{"compound": "WAlBaNaO6", "space_group": "P6_3mc", "method": "r2SCAN meta-GGA", "density ρ [g/cc]": 6.11, "signed distance to the hull of all other phases (positive above) [meV per atom]": 133, "cohesive energy per atom [eV atom⁻¹]": 5.89}
{"compound": "Ni3CuNaO8", "space_group": "R-3m", "method": "r²SCAN+U", "density ρ [g/cc]": 4.20, "signed distance to the hull of all other phases (positive above) [meV per atom]": 52}
{"compound": "La2Be2GeSi", "space_group": "P-6m2", "system": "(10-10) surface", "method": "r2SCAN meta-GGA", "surface formation energy [J/m2]": 1.24}
{"compound": "Au2CuGeP2", "space_group": "P2_1/c", "method": "r²SCAN+rVV10", "net magnetic moment μ [μB per atom]": 0.00}
{"compound": "B-Ta2O5", "method": "r²SCAN+rVV10", "theoretical energy gap [eV]": 3.70, "measured": "Ta2O5 (orthorhombic): band gap = 4.1 eV"}
{"compound": "NaTlRhMo2O3(PO4)3", "space_group": "P1", "method": "r²SCAN+U", "average volume per atom [A^3/atom]": 13.0}
{"compound": "Al2MgSe4", "space_group": "P-3m1", "method": "r²SCAN+rVV10", "average volume per atom [A^3/atom]": 24.0}
{"compound": "Ti2CrMn2C2", "space_group": "I4/mmm", "system": "double counting: fixed, bands: r2scan, kelvin: 600", "method": "r²SCAN+DMFT at 600 K with a fixed double counting", "minimum of the magnetic-ion character at the VBM and at the CBM (DMFT, 0 if gapless or if the gap is set by a wide band) [%]": 0.00}